DFT results

transition-state theory on r2SCAN+rVV10 run on amorphous Si3N4 with 4.3 NH2 and 4.3 NH per nm², reaction [C2H3O2]* + RuCpEt(CO)2 → [C2H3O2]Ru(C5H5)Et(CO)* + CO (RuCpEt(CO)2 = dicarbonyl(cyclopentadienyl)(ethyl)ruthenium) at a full inhibitor layer of acetic acid (bound by AcOH + NH2* → C2H3O2* + NH3; 4.3 per nm²), less one molecule per cell,, 1.16 nm² cell, gas at 10 Pa (remark: not checked against measurements; an unconfirmed saddle; its edge-sharing tetrahedra may be unusually reactive; one patch of a glass that a learned potential made; the slab has a lower form; with estimated vibrations) finished: log10 of the first-order pre-exponential factor for reaction of the adsorbed species in s⁻¹ at 250 °C = 11.1, lg(k/s⁻¹) for the reaction starting from the adsorbed state, 250 °C = -13.5
r2SCAN-D4//ωB97X-D3(BJ) run on gas-phase dissociation Si(OH)(OEt)2 → Si(OEt)2 + OH (remark: not checked against measurements) finished: ΔE_diss(0 K) = 3.55 eV
ωB97M-V/SMD//B3LYP-D4 with 12 explicit outer waters run on the aqueous equilibrium [Cu(H2O)4]⁺ + C3H3N2⁻ ⇌ [Cu(C3H4N2)(OH)] + 3 H2O, ligand, in any protonation state: imidazole (remark: this method missed its lab check; the method's mean absolute error on like measurements is 1.8 log units) finished: binding constant expressed as log10 K at 25 °C = 11.6, ΔrG° at 25 °C = -66.3 kJ/mol
rev-vdW-DF2 run on CH3CHC(CH)CHCHCH adsorbed on the Si-terminated CoSi2(111) surface finished: nearest surface Si distance from adsorbate C = 1.84 Å, nearest surface Co distance from adsorbate C = 2.07 Å, length of the longest C-C bond within the adsorbed species = 1.52 Å
LAK on r2SCAN geometries run on 4H-SiC:Sn (P63mc, [Sn] = 1.0×10²¹ cm⁻³, 2.08% of C sites), ordered array of neutral impurities on hexagonal (h) sites, 4 nearest-neighbor Si, pure host's r2SCAN lattice, local symmetry 3m, spin-orbit coupling neglected (remark: not checked against measurements; another form is close in energy, and other methods may prefer it) finished: number of itinerant carriers in the host bands per dopant = 0.00
r²SCAN run on silicon carbodiimide nitride in #41, P on the C site finished: shortest P–N bond length, q = +1 = 1.49 Å, off-center displacement of P (charge state +1) = 0.73 Å, shortest P–N bond length, q = 0 = 1.53 Å, off-center displacement of P (charge state 0) = 0.55 Å, shortest P–N bond length, q = -1 = 1.57 Å, off-center displacement of P (charge state -1) = 0.68 Å
rev-vdW-DF2 run on MoOI4 adsorbed on the Si-terminated Mo5Si3(110) surface (remark: this method missed its lab check; some starts fell apart, so it may be short-lived) finished: adsorption energy ΔE_ads (exothermic negative) = -4.58 eV, formation energy relative to Mo(s), HI(g), H2O(g) and H2(g) = -5.55 eV
r2SCAN+rVV10 run on otherwise H-saturated Si(110), reaction CH3* + H* → CH4(g) (recombinative desorption) at two bonded surface atoms (Si-CH3 and Ge-H), 1.25 nm² surface cell (remark: not checked against measurements) finished: reaction energy with products at infinite separation = 1.53 eV, surface reaction energy excluding product desorption = 1.37 eV, energy cost of desorbing the gaseous product from the surface = 0.16 eV
RPBE + harmonic transition-state theory on rescaled rev-vdW-DF2 geometries and vibrations run on subsurface F migration toward the (111) surface of Al, fluorine at 2.0 atoms/nm², resurfacing from the most favorable site at most 2.15 Å deep to the most favorable surface site (remark: not checked against measurements) finished: log₁₀ rate constant (s⁻¹) at 200 °C = 9.6, log₁₀ rate constant (s⁻¹) at 300 °C = 10.1, log₁₀ rate constant (s⁻¹) at 400 °C = 10.5
PBEsol on HSE06 geometries run on bixbyite In2O3 in Ia-3, vacancy of O, charge +1, spin 1/2, about C1 symmetry, nucleus: O with 4 In at 2.15 to 2.28 Å, 2.15 Å from the atom with the most spin (remark: probably depends on the cell's size; the sign means little, as η is near 1) finished: CQ(¹⁷O) = -1.53 MHz
rev-vdW-DF2 run on adsorbed CH4 on the aluminum-terminated (001) surface of θ-phase CuAl2 already carrying 8.2 CH3 per square nanometer, surface cell area 1.46 nm² (remark: this method missed its lab check on clean surfaces) finished: adsorption energy ΔE_ads (exothermic negative) = -0.13 eV, E_ads − E_ads(clean surface), positive if weaker = -0.01 eV
r2SCAN+rVV10 on rescaled r2SCAN geometries run on cobalt monoaluminide in #221, B hopping between interstitial positions (remark: not checked against measurements; run without spin, though r2SCAN would give the crystal moments) finished: classical energy barrier to three-dimensional migration (no ZPE) = 0.85 eV, Em for 3D diffusion (incl. r2SCAN ZPE) = 0.81 eV
HSE06 on r2SCAN geometries run on amorphous In-Zn oxide (In:Zn = 1:1), In atom (bonded to 6 O; 3.24 Å from the defect) at interstitial H (charge -1; as H on metal; nearest metals Zn at 1.6 Å, Zn at 1.8 Å, In at 2.6 Å, In at 2.8 Å and Zn at 3.2 Å) (remark: such values missed their lab check, which had only other elements; a learned potential made the glass; usually not the lowest form at this charge; includes a lasting rearrangement of the glass) finished: indium-115 quadrupolar coupling C_Q = 269 MHz
r²SCAN run on N on O's site in amorphous InGaZnO4 of low density (4.75 g/cm³), at an O site originally bonded to Ga at 1.82 Å, In at 2.15 Å, In at 2.16 Å, Fermi level at the conduction band minimum, against ½N2 and ½O2 (remark: a learned potential made the glass; not checked against measurements, and a related check on crystals missed; one site in one model; the holes would rather be in the valence band) finished: E_f (q = +1) = 6.20 eV
r²SCAN run on amorphous In-Ga-O with In:Ga = 1:2, In atom (bonded to 5 O; to 6 O without the defect; 2.44 Å from the defect) at an O vacancy holding one H (charge +1; as H on metal; the missing O was bonded to 2 In and 1 Ga; nearest metals Ga at 1.9 Å, In at 2.2 Å, In at 2.4 Å, Ga at 3.0 Å and Ga at 3.4 Å) (remark: such values missed their lab check, which had only other elements; a learned potential made the glass) finished: indium-115 quadrupolar coupling C_Q = -115 MHz, electric field gradient asymmetry parameter = 0.12
transition-state theory with Eckart tunneling on CCSD(T)//ωB97X-D3(BJ) run on the gas-phase silylation SiH(CH3)3 + SiH4 → CH3SiH(CH3)SiH3 + CH4 (remark: not checked against measurements) finished: log10 rate constant (cm3 molecule-1 s-1, 100 °C, high-P limit) = -58.1, log10 rate constant (cm3 molecule-1 s-1, 200 °C, high-P limit) = -48.5, log10 rate constant (cm3 molecule-1 s-1, 300 °C, high-P limit) = -42.2, log10 rate constant (cm3 molecule-1 s-1, 400 °C, high-P limit) = -37.7
rev-vdW-DF2 run on the reaction CH2CHCHCO* + O* → CHCHCHCO* + OH* on Rh(211) finished: C–H distance in the transition state, breaking bond = 1.33 Å, TS H···O distance (bond formation) = 1.27 Å, abs(ν_imag) at the TS, rigid slab = 1381 cm^-1, net adsorbate charge at the transition state from Bader analysis = -1.16 e, E_ZPE(TS) − E_ZPE(IS) = -0.17 eV
PBEsol on rescaled r2SCAN geometries (VASP) run on GaAs in F-43m, Sb on As's site at the coherent twin boundary on (111), a rotation twin, charge 0 (remark: not checked against measurements) finished: E_seg at the site nearest the fault plane, negative for binding = -0.015 eV
PBEsol ΔSCF on r2SCAN+rVV10 geometries run on pristine (010) facet of Pnma NiSi (smallest lattice constant b), N atom (bonded to 2 N, and to Si of the surface) of intact adsorbed benzotriazole, adsorption density 0.89 nm⁻² (remark: not checked against measurements; the thin slab distorts; the surface is metastable, as it has a lower form) finished: core-level N 1s binding-energy shift (relative to N bonded to 2 N in gaseous benzotriazole, after adding the adsorbate-free surface's work function) = -1.85 eV
one-shot HSE06 on r2SCAN+rVV10 orbitals and geometries run on slab model of the tetragonal HfO2 (110) surface (P42/nmc, free-standing, 6 cation layers), Miller indices referred to a 3.6 × 3.6 × 5.2 Å cell, 2 HCl adsorbed per 26 Å² surface cell on each side (remark: not checked against measurements; it may have no barrier to the lower form; the bare film was held to its symmetry; sensitive to the arrangement of H; only metastable) finished: shift in bulk-based ionization potential from the bare-slab value (averaged over both surfaces) = 0.61 eV
transition-state theory on r2SCAN+rVV10 run on bare tungsten(110), reaction [C8H20NSi]* + Hf(NMe2)4 → NMe2* + [C8H20NSi]Hf(NMe2)3* (Hf(NMe2)4 = tetrakis(dimethylamido)hafnium) at a full inhibitor layer of butyl(dimethylamino)dimethylsilane (bound by SiMe2(nBu)(NMe2) → SiC8H20N* + ½ H2; 2.0 per nm²), less one molecule per cell,, 10 Pa gas pressure, 1.48 nm² cell (remark: not checked against measurements; an unconfirmed saddle; with estimated vibrations) finished: log10(net TOF / s⁻¹) at 150 °C, without competing reactions = -20.0, log10(net TOF / s⁻¹) at 250 °C, without competing reactions = -17.5, log10(net TOF / s⁻¹) at 350 °C, without competing reactions = -16.0
r²SCAN run on amorphous In-Zn-O with In:Zn = 1:3, In atom (with a share of the trapped electrons; neighbours O at 2.14, 2.19 and 2.20 Å; nearest metal Zn at 2.86 Å; 1.7 Å from the defect) at an O vacancy (charge 0; the missing O was bonded to 1 In and 3 Zn; nearest metals In at 1.7 Å, Zn at 1.8 Å, Zn at 1.9 Å, Zn at 2.3 Å and Zn at 3.4 Å) (remark: such values missed their lab check, which had only other elements; a learned potential made the glass) finished: indium-115 quadrupolar coupling C_Q = -271 MHz, electric field gradient asymmetry parameter = 0.09
rev-vdW-DF2 run on otherwise H-covered Ge(001)-2×1, band of the symmetric Ge-H stretch of GeH3 bonded to Ge (one mode per cell) at the reacting site before the step GeH3* → GeH* + H2(g) (at the two atoms of one dimer (Ge-GeH3 and Ge-H)), 2.6 nm² cell (remark: not checked against measurements) finished: absolute IR intensity A per cell (E-field perpendicular to the surface) = 36 km/mol
rev-vdW-DF2//r2SCAN+rVV10 run on bare molybdenum(110), reaction [C6H5N]H* + MoOF4 → [C6H5N]MoOF3* + HF at a full inhibitor layer of aniline (bound by aniline → C6H6N* + ½ H2; 2.6 per nm²), 1.54 nm² supercell (remark: not checked against measurements; its electronic state is in doubt; the adsorbed precursor is ionized, so this holds only at about one per cell) finished: activation energy from the adsorbed state = 1.91 eV
PBEsol on rescaled r2SCAN geometries (VASP) run on AlP in F-43m, Ga on Al's site at the intrinsic stacking fault on (111), charge 0, relative to its site in the bulk (remark: not checked against measurements) finished: E_seg (hexagonal stacking, 0.4 Å from the fault midplane toward the cation face) = 0.010 eV, segregation energy E_seg (negative if favourable) in locally hexagonal stacking, 2.8 Å from the fault centre on the anion-face side = 0.002 eV, site energy at 5.9 Å from the fault center toward the anion face (cubic stacking) = 0.001 eV
HSE run on tin substituting for zinc together with added hydrogen near the amorphous Al2O3/amorphous InGaZn4O7 interface, z = 6.8 Å into amorphous InGaZn4O7, with z = 0 at interface 1 (remark: one site in one model) finished: total spin moment in charge state +3 = 0.00 Bohr magnetons
rev-vdW-DF2 run on Si(001)-2×1 surface without adsorbates, band of the Si-Cl stretch of Cl bonded to Si (one mode per cell) at the reacting site after the step SiH3Cl(g) → SiH2Cl* + H* (at the two atoms of one dimer (bare Si and bare Si)), cell area 2.4 nm² (remark: the product may have lower forms) finished: harmonic frequency = 498 cm^-1
DD-PBE0 run on interstitial O in amorphous In-Zn oxide (In:Zn = 2:1), at a site where it rests at charge 0 as a peroxide ion, with O bonded to In at 2.21 Å, In at 2.27 Å, In at 2.27 Å, and O bonded to In at 2.09 Å, In at 2.36 Å, In at 2.64 Å (remark: a learned potential made the glass; not checked against measurements, and a related check on crystals missed; one site in one model) finished: trap depth Ec − Et (0/-2) = 1.02 eV, trap level Et − Ev (0/-2) = 1.60 eV
scalar-relativistic ωB97M-V run on an isolated pair of neutral Sc and W atoms, lowest electronic state found, spin-unrestricted (remark: unlike r2SCAN's) finished: number of unpaired electrons (nα − nβ) at r = 1.6 Å = 3
ωB97M-V/SMD//B3LYP-D4 run on aqueous cleavage of the Ga-O bond of Ga(OH)2(H2O)-OSn(OH)3 (a cluster model of an oxide of In, Ga, Zn or Sn, such as IGZO or ITO) by F⁻, 3 additional explicit water molecules, 1 M etchant, pathway in which the metal first binds the incoming group (remark: this method missed its lab check; includes the metal's uptake of water; the metal may hold too few waters; forms with a further bridge, which can be much lower, were left out) finished: Gibbs free energy of association of the separated reactants into the reactant complex at 25 °C = -64.2 kJ/mol, ΔG_TS1 referenced to the separate reactants (Ga–F bond making and H transfer, T = 25 °C) = -48.7 kJ/mol, Gibbs energy with respect to the infinitely separated reactants of the intermediate with the bond intact and a new group other than water coordinated to the metal at 25 °C = -81.8 kJ/mol, ΔG(isolated reactants → transition state 2) for cleavage of the Ga–O bond at 25 °C = -59.2 kJ/mol, ΔG of the product complex vs. separated reactants (25 °C) = -63.2 kJ/mol
GGA-PBEsol run on W_5 cluster on TiN(111) with NH at 100% of the next-layer N sites, lowest-energy structure found, unreacted with the surface (remark: the same calculation in r2SCAN+rVV10 missed its lab check; a larger cell may hold a lower, longer shape; rests on an intact structure that is metastable against reacting with the surface; an idealized termination) finished: energy to remove one atom from the cluster as an isolated adatom = -0.06 eV
r²SCAN run on amorphous Ga2O3, Ga atom (neighbours O at 1.85, 1.88, 1.92, 1.92 and 2.09 Å; nearest metal Ga at 2.88 Å; 4.54 Å from the defect) at an O vacancy (charge +1; the missing O was bonded to 2 Ga; nearest metals Ga at 1.7 Å, Ga at 1.9 Å, Ga at 3.0 Å, Ga at 3.5 Å and Ga at 3.6 Å) (remark: a learned potential made the glass; this form is never the stable one in HSE06) finished: spin-up minus spin-down s-electron count in the atomic PAW sphere = 0.001 electrons, p-orbital spin population in the atom's PAW sphere = 0.000 electrons, d spin density integrated over the atom's PAW sphere = 0.001 electrons